Calculated properties

1. gas-phase dissociative ionization e⁻ + InMe2(NMe2) → InMe2 + NMe2⁺ (rearranged) + 2 e⁻: CCSD(T)//ωB97X-D3(BJ) (remark: not checked against measurements) thermochemical threshold energy at 0 K 8.54 eV
2. gas-phase dissociative ionization e⁻ + MoCl4(thf)2 → MoCl3(thf)2⁺ + Cl + 2 e⁻, thf: tetrahydrofuran: PBE0-D3(BJ)//ωB97X-D3(BJ) (remark: not checked against measurements) thermochemical threshold energy at 0 K 9.16 eV
3. the gas-phase dissociative electron attachment e⁻ + Cr(C2H4)(CO)5 → Cr(CO)5⁻ + C2H4: B2GP-PLYP-D3(BJ)//ωB97X-D3(BJ) (remark: not checked against measurements; spin-contaminated) thermochemical threshold energy at 0 K -0.43 eV
4. gas-phase dissociative ionization e⁻ + Sn(MeCp)2 → Sn(MeCp)⁺ + MeCp + 2 e⁻: B2GP-PLYP-D3(BJ)//ωB97X-D3(BJ) (remark: not checked against measurements) thermochemical threshold energy at 0 K 7.83 eV
5. e⁻ + Sb(tBu)Cl$_2$ → SbCl$_2$ + tBu⁺ + 2 e⁻ (gas-phase DI): ωB97M-V//ωB97X-D3(BJ) (remark: not checked against measurements) thermochemical threshold energy at 0 K 8.86 eV
6. the gas-phase ion-pair formation e⁻ + LaH(OEt)2 → La(OEt)2⁺ + H⁻ + e⁻: PBE0-D3(BJ)//ωB97X-D3(BJ) (remark: not checked against measurements) thermochemical threshold energy at 0 K 6.82 eV
7. the gas-phase dissociative electron attachment e⁻ + PCl2(NiPr2) → PCl(NiPr2)⁻ + Cl: PBE0-D3(BJ)//ωB97X-D3(BJ) (remark: not checked against measurements) thermochemical threshold energy at 0 K 2.29 eV
8. the gas-phase dissociative electron attachment e⁻ + MnCp(CO)2(CNMe) → Mn(CO)2(CNMe)⁻ + Cp, CNMe: methyl isocyanide: ωB97M-V//ωB97X-D3(BJ) (remark: not checked against measurements; the double hybrid and the other functionals disagree; spin-contaminated) thermochemical threshold energy at 0 K 3.38 eV
9. gas-phase formation of a rearranged NiPr$_2$⁺ ion via e⁻ + MgCl(NiPr$_2$) → MgCl + NiPr$_2$⁺ + 2e⁻: PBE0-D3(BJ)//ωB97X-D3(BJ) (remark: not checked against measurements) thermochemical threshold energy at 0 K 7.53 eV
10. gas-phase dissociative ionization e⁻ + SbMe2(tBu) → SbMe(tBu)⁺ + CH3 + 2 e⁻: CCSD(T)//ωB97X-D3(BJ) (remark: not checked against measurements) thermochemical threshold energy at 0 K 9.74 eV
11. gas-phase dissociative ionization e⁻ + GaCl2(iPr-amd) → GaCl2 + iPr-amd⁺ (rearranged) + 2 e⁻, iPr-amd: N,N'-diisopropylacetamidinato: r2SCAN-D4//ωB97X-D3(BJ) (remark: not checked against measurements) thermochemical threshold energy at 0 K 9.75 eV
12. gas-phase ion-pair formation e⁻ + Co(EtCp)(OH) → Co(OH)⁺ + EtCp⁻ + e⁻: ωB97M-V//ωB97X-D3(BJ) (remark: not checked against measurements) thermochemical threshold energy at 0 K 9.80 eV
13. gas-phase dissociative ionization e⁻ + AlMe(SMe) → AlMe + SMe⁺ (rearranged) + 2 e⁻: ωB97M-V//ωB97X-D3(BJ) (remark: not checked against measurements) thermochemical threshold energy at 0 K 10.03 eV
14. gas-phase ion-pair formation e⁻ + SiI(NMe2) → SiI⁻ + NMe2⁺ (rearranged) + e⁻: PBE0-D3(BJ)//ωB97X-D3(BJ) (remark: not checked against measurements) thermochemical threshold energy at 0 K 8.09 eV
15. gas-phase dissociative ionization e⁻ + Co(CO)(NO)(NMe3) → Co(CO)(NO)⁺ + NMe3 + 2 e⁻: PBE0-D3(BJ)//ωB97X-D3(BJ) (remark: not checked against measurements) thermochemical threshold energy at 0 K 8.69 eV
16. gas-phase dissociative electron attachment e⁻ + GaMe(NHtBu) → Ga(NHtBu) + CH3⁻: CCSD(T)//ωB97X-D3(BJ) (remark: not checked against measurements) thermochemical threshold energy at 0 K 1.04 eV